Computed values

Q: What does r²SCAN give for Ga₂La₄P (C2/m)?
A: The theoretical electronic band gap is 0.00 eV.

Task: estimate the r2SCAN+rVV10 result for C₁₂H₁₄HgN₆S₂ (P-1).
Answer: hull distance 177 meV per atom, atomisation energy per atom 4.64 eV/atom, mass per unit volume 2.25 g/cm³ and ΔEf with SOC -0.046 eV/atom

Q: What does r²SCAN give for WTl₃O₇ (Cmcm)?
A: The electron occupation of the 2p subshell per oxygen atom is 4.8 and the normalized first moment of the occupied O 2p projected density of states about EF is -4.16 eV.

Task: estimate the r²SCAN result for Zn₈Ag₆Sc (R-3).
Answer: maximum ρλ over the transport axes 18.6 ×10⁻¹⁶ Ω m²

Task: estimate the r2SCAN+U result for CrTi₃Sb₂P₆O₂₄ (P1).
Answer: closest P–O contact distance 1.49 angstrom, closest Cr–O contact distance 1.88 angstrom, closest Ti–O contact distance 1.90 angstrom and closest Sb–O contact distance 2.06 angstrom

Q: What does r2SCAN+rVV10 give for AcLaS₄ (Cm)?
A: The ΔE(VB1–VB2) is 0.64 eV.

Q: What does r2SCAN+rVV10 give for YLa₂As₃ (I4/mmm)?
A: The CIELAB lightness is 64, the CIE a* is 3, the CIELAB yellow-blue coordinate b* is -2 and the CIELAB chroma C* is 3.

Q: What does r2SCAN+rVV10 give for NpRbCl₂F₆ (Immm)?
A: The electron occupation of the 3p subshell per chlorine atom is 4.8, the occupied Cl 3p band center relative to the valence band maximum is -3.53 eV, the electron occupation of the 2p subshell per fluorine atom is 5.4 and the occupied F 2p band center relative to the valence band maximum is -3.95 eV.

Q: What does r²SCAN give for IrRuMg₄Ge₂ (P-6m2)?
A: The wavelength of the dip in R(λ) is 690 nm and the reflectance at the dip is 47 %.

Task: estimate the r²SCAN result for In₂TiZr (P4/mmm).
Answer: closest Ti–In contact distance 3.03 angstrom and dNN(Zr–Zr) 3.06 angstrom

Task: estimate the r²SCAN result for CdCs₃H₅ (I4/mcm).
Answer: avg. Bader charge (Cs) 0.79 e, avg. Bader charge (Cd) 0.51 e and avg. Bader charge (H) -0.57 e

Task: estimate the r²SCAN result for TaPdAu4 (C2/m).
Answer: electron occupation of the 5d subshell per tantalum atom 4.0, normalized first moment of the occupied Ta 5d projected density of states about EF -3.10 eV, electron occupation of the 4d subshell per palladium atom 9.4, normalized first moment of the occupied Pd 4d projected density of states about EF -2.68 eV, electron occupation of the 5d subshell per gold atom 9.6 and normalized first moment of the occupied Au 5d projected density of states about EF -5.04 eV